Simulation summary

| Crystal | Space group | Case | Functional | Largest moment of an atom by r2SCAN+U+V [μB] |
|---|---|---|---|---|
| Mg2NiMn3O8 | C2/m | element: Mn | r²SCAN+U+V (U and V by linear response) | 3.46 |
| FeSO4 | I-4 | element: Fe | r²SCAN+U+V (U and V by linear response) | 3.42 |
| Li2MnOSe | I4/mmm | element: Mn | r²SCAN+U+V (U and V by linear response) | 4.06 |
| epsilon-FeO(OH) | - | element: Fe | r²SCAN+U+V (U and V by linear response) | 3.94 |